Calculated properties

Crystal & Symmetry & Method & Remark & Result \\
\hline
WMoSe$_2$S$_2$ & P$\bar{6}$m2, no. 187 & r²SCAN+rVV10 & - & calculated least direct gap slope with log volume -1.38 eV; hydrostatic bulk modulus 40.3 GPa \\
C$_{15}$H$_{14}$O$_3$ & Pc, no. 7 & r²SCAN+rVV10 & - & calculated least direct gap slope with log volume 1.76 eV; hydrostatic bulk modulus 13.0 GPa \\
chalconatronite (Na$_2$Cu(CO$_3$)$_2$·3H$_2$O) & - & r²SCAN+rVV10 & - & calculated least direct gap slope with log volume 1.84 eV; log moment slope with log volume 0.06; hydrostatic bulk modulus 37.6 GPa \\
CaHfSiO5 & C2/c & DFT (r2SCAN) & - & calculated least direct gap slope with log volume -1.38 eV; hydrostatic bulk modulus 111 GPa \\
TiIrBi & F$\bar{4}$3m, no. 216 & DFT (r2SCAN) & - & calculated least direct gap slope with log volume -7.77 eV; hydrostatic bulk modulus 151 GPa \\
Sr2BiCu3O6 & P4/mmm & DFT (r2SCAN) & - & calculated least direct gap slope with log volume -5.53 eV; log moment slope with log volume 0.21; hydrostatic bulk modulus 115 GPa \\
RbCO$_2$N$_4$ & C2/c, no. 15 & DFT (r2SCAN) & - & calculated least direct gap slope with log volume 0.41 eV; hydrostatic bulk modulus 18.4 GPa \\
RbPrHP$_3$O$_{10}$ & P$\bar{1}$, no. 2 & DFT (r2SCAN) & 4f levels left out & calculated least direct gap slope with log volume -3.57 eV; hydrostatic bulk modulus 33.8 GPa \\
NiCr3(PO4)4 & Pm & r²SCAN+U & - & calculated least direct gap slope with log volume 1.66 eV; log moment slope with log volume 0.14; hydrostatic bulk modulus 84.1 GPa \\
MgNiPtO4 & Imma & r²SCAN+U & - & calculated least direct gap slope with log volume -0.24 eV; log moment slope with log volume -0.02; hydrostatic bulk modulus 167 GPa \\
NaMgP & P4/nmm & DFT (r2SCAN) & - & calculated least direct gap slope with log volume -5.06 eV; hydrostatic bulk modulus 40.6 GPa \\
LaCuZnFeO$_6$ & Pc, no. 7 & r²SCAN+U & - & calculated least direct gap slope with log volume 5.69 eV; log moment slope with log volume -0.22; hydrostatic bulk modulus 111 GPa \\
BiCuHfS4 & Imma & DFT (r2SCAN) & - & calculated least direct gap slope with log volume 4.06 eV; hydrostatic bulk modulus 69.2 GPa \\
C7H2Ag2O6 & C2/c & r²SCAN+rVV10 & - & calculated least direct gap slope with log volume 2.47 eV; hydrostatic bulk modulus 31.7 GPa \\
Ba5Ge2N6 & C2/c & DFT (r2SCAN) & - & calculated least direct gap slope with log volume -2.75 eV; hydrostatic bulk modulus 65.2 GPa \\
In(TeO$_3$)F & P2$_1$/c, no. 14 & r²SCAN+rVV10 & - & calculated least direct gap slope with log volume 0.43 eV; hydrostatic bulk modulus 31.7 GPa \\
ericlaxmanite (Cu$_4$O(AsO$_4$)$_2$) & - & DFT (r2SCAN) & - & calculated least direct gap slope with log volume 1.36 eV; log moment slope with log volume 0.07; hydrostatic bulk modulus 65.7 GPa \\
Ba3Bi2RuO9 & P-1 & DFT (r2SCAN) & - & calculated least direct gap slope with log volume 1.35 eV; log moment slope with log volume 0.03; hydrostatic bulk modulus 120 GPa \\
K$_4$MnMo$_4$O$_{15}$ & P$\bar{3}$, no. 147 & r²SCAN+U & - & calculated least direct gap slope with log volume 1.74 eV; log moment slope with log volume 0.03; hydrostatic bulk modulus 39.9 GPa \\
CaMn$_3$(P$_2$O$_7$)$_2$ & P2$_1$/c, no. 14 & r²SCAN+U & - & calculated least direct gap slope with log volume 0.29 eV; log moment slope with log volume 0.03; hydrostatic bulk modulus 89.6 GPa \\
Al$_4$GeS$_7$ & Pmn2$_1$, no. 31 & DFT (r2SCAN) & - & calculated least direct gap slope with log volume -0.42 eV; hydrostatic bulk modulus 25.8 GPa \\
BaTaO$_2$N & P4mm, no. 99 & DFT (r2SCAN) & - & calculated least direct gap slope with log volume 13.0 eV; hydrostatic bulk modulus 104 GPa \\
IrSbS4 & C2/m & r²SCAN+rVV10 & - & calculated least direct gap slope with log volume 1.76 eV; hydrostatic bulk modulus 26.6 GPa \\
Sc$_2$Se$_3$ & R$\bar{3}$m, no. 166 & r²SCAN+rVV10 & - & calculated least direct gap slope with log volume 2.21 eV; hydrostatic bulk modulus 26.4 GPa \\